DFT results

rev-vdW-DF2 run on hydroxylated α-cristobalite SiO2(101) (single silanols, 4.9 OH/nm²), band of the antisymmetric C-H stretch of CH3 bonded to Si (6 modes per cell) at the reacting site before the step O-SiMe3* + MoO2Cl2 → O-MoO2Cl* + SiMe3Cl (earlier: SiMe3(NMe2) binds at O-H and loses NMe2 as HNMe2), simulation cell of 1.6 nm² (remark: such values missed their lab check in r2SCAN+rVV10) finished: harmonic wavenumber (intensity-weighted mean) = 3010 cm-1